Simulation summary

Calculations on an O atom (bonded to 1 In and 4 Zn; 3.03 Å from the defect) at an O vacancy (charge 0; the missing O was bonded to 1 In and 3 Zn; nearest metals Zn at 1.5 Å, Zn at 2.0 Å, Zn at 2.4 Å, In at 2.5 Å and Zn at 3.1 Å) in amorphous indium-zinc oxide (1:5 In:Zn) with LAK on r2SCAN geometries (remark: such values missed their lab check; a learned potential made the glass) yield a quadrupole coupling C_Q of ¹⁷O of -3.84 MHz.

Calculations on an O atom (bonded to 4 In; 3.58 Å from the defect) at an O vacancy (charge 0; the missing O was bonded to 4 In; nearest metals In at 1.8 Å, In at 1.9 Å, In at 2.2 Å, In at 2.9 Å and In at 3.5 Å) in amorphous In2O3 with r2SCAN (remark: such values missed their lab check; a learned potential made the glass; it may ionize in a larger cell) yield a quadrupole coupling C_Q of ¹⁷O of 5.10 MHz and a field-gradient asymmetry η of 0.34.